We ran HSE06 ΔSCF on r²SCAN+rVV10 geometries on a C atom (in C5H7O2, which has no bond to the surface; bonded to H and 2 C) of reacted acetylacetone (enol) (split into C5H7O2 (with no bond to the surface) and H (on N)) on AlN(10-10), with one NH2 on each top Al and one H on each top N (coverage 1.08 per nm²) (remark: its lab check passed, but had no case like this; other products may be lower) and found that its C 1s core-level binding energy (CLBE, from the surface's pre-adsorption vacuum level, aligned to one measured peak) is 288.02 eV.

When a C atom (bonded to H, 2 C and Ru; C-C 1.42 to 1.43 Å, C-Ru 2.30 Å; one of 5 alike) of intact adsorbed RuCp2 on bare RuAl(110) (coverage 1.00 per nm²) is calculated with PBEsol ΔSCF on r²SCAN+rVV10 geometries (remark: its lab check passed, but had no case like this; partly dissociated, with a bond stretched by over 18%; at best metastable, as a reacted form is lower), the binding energy of the C 1s photoemission line (zero at the Fermi level, calibrated using one measured line) is 284.69 eV.